Calculated properties

At the LDA level, a (100)-oriented surface of tetragonal CaFe2PAs (I4mm) (7.7 Å film) (remark: doubtful) shows a vacuum work function of 4.34 eV.